DFT results

Ba4As2Se in Fd-3m, cubic by r2SCAN+rVV10 shifted to the HSE06 gap -> refractive index at long wavelengths 2.34, electronic permittivity 5.49, refractive index at 589 nm 2.72, onset of direct absorption at 1 per μm 2.27 eV, calculated onset above band gap 0.61 eV, onset of direct absorption at 10 per μm 2.54 eV
VCr3Li4O8 in P2/m, monoclinic by r2SCAN+U shifted to the HSE06 gap -> refractive index at long wavelengths 2.03, electronic permittivity 4.11, refractive index at 589 nm 2.07, birefringence at long wavelengths 0.164, birefringence at 589 nm 0.184, Abbe number 32
CaGeSe2 in P21/m by r2SCAN+rVV10 shifted to the HSE06 gap -> refractive index at long wavelengths 3.32, electronic permittivity 11.0, refractive index at 589 nm 4.04, birefringence at long wavelengths 0.528, birefringence at 589 nm 1.407, onset of direct absorption at 1 per μm 1.27 eV
RuFeLaSrO6 in Pc, monoclinic by r2SCAN+U shifted to the HSE06 gap -> refractive index at long wavelengths 2.71, electronic permittivity 7.37, refractive index at 589 nm 2.02, birefringence at long wavelengths 0.308, birefringence at 589 nm 2.385, onset of direct absorption at 1 per μm 1.79 eV